DFT results

Formula	System	Theory	Minimum Ce–O_carboxyl bond distance [Å]	Longest Ce–O(carboxyl) bond length [Å]	Shortest Ce–O(water) distance [Å]	Ce–H2O bond length (max) [Å]
[Ce(C3H2O4)2(H2O)4] in water	square antiprismatic, singlet, ligand bound by 4 carboxyl O; ligand, in any protonation state: malonate	B3LYP-D4/C-PCM with no outer waters	2.255	2.264	2.534	2.583